[vdW-DF-C09] BaAg2Al2 in P4/nmm, neutral Al-on-Ag antisite (5-fold site), 30-atom cell: density of electronic states g(E) within roughly 0.4 eV on either side of the Fermi level = 0.553 states/eV per atom
[DFT (LDA)] Ta2NbWSi8 in P2/m, Hf substituting for Ta (site 2 of 2), 1 in 8 (remark: doubtful): density of electronic states g(E) within roughly 0.4 eV on either side of the Fermi level = 0.268 states/eV per atom
[r²SCAN+SOC] Sc4Rh2Ga in R-3m: density of electronic states g(E) within roughly 0.4 eV on either side of the Fermi level = 0.549 states/eV per atom
[DFT-HSE06] ordered Zn0.5Cd1.5GePbAs4 in C2: density of electronic states g(E) within roughly 0.4 eV on either side of the Fermi level = 0.107 states/eV per atom
[PBEsol+D3(BJ)] ZnSrSi in P-6m2: density of electronic states g(E) within roughly 0.4 eV on either side of the Fermi level = 0.373 states/eV per atom
[rev-vdW-DF2] Ga2In2Mg7 in C2/m: density of electronic states g(E) within roughly 0.4 eV on either side of the Fermi level = 0.359 states/eV per atom
[DFT-HSE06] IrNi3Se8, sheet: density of electronic states g(E) within roughly 0.4 eV on either side of the Fermi level = 0.333 states/eV per atom
[AM05] TaCaBa2O6 in C2/m, neutral Ba self-interstitial, 30-atom cell: density of electronic states g(E) within roughly 0.4 eV on either side of the Fermi level = 0.536 states/eV per atom
[LAK] cubic Laves phase Cr2Zr, neutral vacancy on the Cr sublattice, 24-atom cell: density of electronic states g(E) within roughly 0.4 eV on either side of the Fermi level = 0.996 states/eV per atom
[BLYP] ZnRhTi in Cmcm: density of electronic states g(E) within roughly 0.4 eV on either side of the Fermi level = 0.626 states/eV per atom
[DFT-PBEsol] GaCrV5Ta in Pmm2: density of electronic states g(E) within roughly 0.4 eV on either side of the Fermi level = 1.046 states/eV per atom, G_Hill = 81.60 GPa, VRH Young's modulus = 215.5 GPa, highest Γ-point phonon frequency of the simulation cell = 343.0 1/cm, mixing enthalpy with respect to Pm-3 V6CrGa and Pm-3 Ta6CrGa = 31.67 meV/atom, Poisson's ratio ν_H in the Hill approximation = 0.320
[DFT-r2SCAN] Sc2Cu2Si3 in P21/m, neutral Cu-on-Sc antisite (12-fold site), 28-atom cell: density of electronic states g(E) within roughly 0.4 eV on either side of the Fermi level = 0.238 states/eV per atom
[mBEEF] Zr5In3 in Cmmm: density of electronic states g(E) within roughly 0.4 eV on either side of the Fermi level = 0.922 states/eV per atom
[rev-vdW-DF2] V3Al in Pm-3n, As substituting for Al, 25% As: density of electronic states g(E) within roughly 0.4 eV on either side of the Fermi level = 1.362 states/eV per atom, total spin moment per cell = 0.001 Bohr magnetons, largest single-site spin moment (m_max) = 0.000 Bohr magnetons
[DFT-r2SCAN] Ti5Si3O in P63/mcm, neutral interstitial N, 36-atom cell: density of electronic states g(E) within roughly 0.4 eV on either side of the Fermi level = 0.479 states/eV per atom
[r²SCAN+SOC] Ti3Hf3GeSi2 in P31m, Ta replacing Hf, 1 in 9: density of electronic states g(E) within roughly 0.4 eV on either side of the Fermi level = 0.522 states/eV per atom
[DFT-PBEsol] Ni2CoW in I-4m2, neutral vacancy on the Co sublattice, 32-atom cell: density of electronic states g(E) within roughly 0.4 eV on either side of the Fermi level = 0.773 states/eV per atom
[DFT-r2SCAN] cubic TaC, Y replacing Ta, 1 in 16: density of electronic states g(E) within roughly 0.4 eV on either side of the Fermi level = 0.310 states/eV per atom
[DFT-PBEsol] ordered Hf0.5Ti0.5NiCuIn in P-4m2, neutral Ti on the Hf site, 32-atom cell: density of electronic states g(E) within roughly 0.4 eV on either side of the Fermi level = 0.503 states/eV per atom
[DFT-PBEsol] PdPt5Ge3 in Amm2: density of electronic states g(E) within roughly 0.4 eV on either side of the Fermi level = 0.231 states/eV per atom, G_Hill = 41.11 GPa, VRH Young's modulus = 115.7 GPa, highest Γ-point phonon frequency of the simulation cell = 252.3 1/cm, Poisson's ratio ν_H in the Hill approximation = 0.407, polycrystalline longitudinal sound velocity = 4.070 km/s
[EV93] BiMg2O4 in I41/amd, neutral vacancy on the Mg sublattice, 28-atom cell: density of electronic states g(E) within roughly 0.4 eV on either side of the Fermi level = 0.182 states/eV per atom
[DFT (LDA)] SnGe5 in Pmm2, Sb replacing Ge (site 4 of 7), 1 in 20: density of electronic states g(E) within roughly 0.4 eV on either side of the Fermi level = 0.196 states/eV per atom
[SG4] Zr6In2N in Fm-3m: density of electronic states g(E) within roughly 0.4 eV on either side of the Fermi level = 1.002 states/eV per atom
[DFT-PBEsol] B8 AlAs, Na replacing Al, 2.78% Na: density of electronic states g(E) within roughly 0.4 eV on either side of the Fermi level = 0.288 states/eV per atom
[DFT (LDA)] NiCaGe in P4/nmm, Ga replacing Ge, 1 in 8: density of electronic states g(E) within roughly 0.4 eV on either side of the Fermi level = 0.744 states/eV per atom
[DFT-PBEsol] BiCuPd14 in Amm2, neutral Cu on the Pd site (site 6 of 7), 32-atom cell: density of electronic states g(E) within roughly 0.4 eV on either side of the Fermi level = 1.277 states/eV per atom
[DFT-HSE06] GdIrIn in P31m, Pd substituting for Ir (next to 6 Gd and 3 In), 1 in 9: density of electronic states g(E) within roughly 0.4 eV on either side of the Fermi level = 0.522 states/eV per atom, degree of spin polarisation around E_F = 10.69 %, total spin moment per cell = 64.76 Bohr magnetons, largest single-site spin moment (m_max) = 7.128 Bohr magnetons
[BEEF-vdW] Sb3Se4, neutral vacancy on the Sb sublattice (site 1 of 2) in a sheet, 28-atom cell: density of electronic states g(E) within roughly 0.4 eV on either side of the Fermi level = 0.190 states/eV per atom
[DFT-HSE06] AgInSn in P2/m, neutral In-on-Sn antisite, 24-atom cell: density of electronic states g(E) within roughly 0.4 eV on either side of the Fermi level = 0.312 states/eV per atom
[r²SCAN+rVV10] Sr2Cu3NiAs4 in P-4m2, neutral As vacancy (site 2 of 3), 30-atom cell: density of electronic states g(E) within roughly 0.4 eV on either side of the Fermi level = 0.463 states/eV per atom
[r²SCAN+rVV10] Sn2Ir in Fm-3m, Mn replacing Sn, 1 in 16: density of electronic states g(E) within roughly 0.4 eV on either side of the Fermi level = 0.439 states/eV per atom, degree of spin polarisation around E_F = 5.19 %, total spin moment per cell = 3.706 Bohr magnetons, largest single-site spin moment (m_max) = 4.165 Bohr magnetons
[DFT-r2SCAN] Al2ZnCuY in I4mm (remark: doubtful: the average over energy may be far from the value at the Fermi level itself, and can even change the other way): density of electronic states g(E) within roughly 0.4 eV on either side of the Fermi level = 0.354 states/eV per atom